DFT results

## As3Cs6In (010) surface (P21/m, #11), 9.7 Å slab
DFT-PBE results
surface energy: 0.16 J/m2

## Hf2S2Se4Zr (P3m1, #156), Se-site As (site 3 of 4), substitution level 1/16
DFT (LDA) results
remark: doubtful: it includes the strain energy of another functional's geometry
ΔE_sub: 1.90 eV